Simulation summary

Crystal; Case; Theory; Remark; Result
bare W(110); Sn atom (bonded to 4 W of the surface) of reacted SnCl4 (split into Sn (on W) and 4 × Cl (on W)), coverage 0.88 per nm²; r2SCAN ΔSCF on r2SCAN+rVV10 geometries; "not checked against measurements; other products may be lower"; "work-function-corrected Sn 3d5/2 binding energy shift vs. Sn with 4 bonded Cl neighbours in SnCl4 vapour (Φ of the adsorbate-free surface added) -6.04 eV; tin 3d5/2 chemical shift (initial-state part, relative to tin bonded to 4 Cl in SnCl4 vapour, after adding the work function of the surface without adsorbates) -2.64 eV; final-state (FS) term of the Sn 3d5/2 CLS (ref. Sn bound to 4 Cl in SnCl4 gas, adsorbate-free surface WF added) -3.40 eV"
uncovered (111) face of copper; "Sn atom (in C6H18N3Sn; bonded to 3 N, and to 3 Cu of the surface) of reacted Sn(NMe2)4 (split into C6H18N3Sn (on Cu) and C2H6N (on Cu)), surface concentration Γ = 0.67 nm⁻²"; PBEsol ΔSCF on r2SCAN+rVV10 geometries; "not checked against measurements; other products may be lower"; core-level Sn 3d5/2 binding-energy shift (relative to Sn bonded to 4 N in gaseous Sn(NMe2)4, after adding the adsorbate-free surface's work function) -1.09 eV